Simulation summary

interstitial H in amorphous In-Ga-Sn oxide (In:Ga:Sn = 4:1:1); HSE06 (relaxed in HSE06) (remark: a learned potential made the glass; not checked against measurements; leaves out levels buried in the valence band; some of its traps are shallow in r2SCAN, and may ionise in a larger cell); standard deviation over sites of the filled Kohn-Sham defect level (charge -1, as a hydroxyl beside two trapped electrons) 0.39 eV
H_O (one H on an O site) in amorphous In-Al-Zn oxide with In:Al:Zn = 3:1:2; HSE (remark: a learned potential made the glass; not checked against measurements; leaves out levels buried in the valence band; some of its traps are shallow in r2SCAN, and may ionise in a larger cell); standard deviation over sites of the filled Kohn-Sham defect level (charge -1) 0.26 eV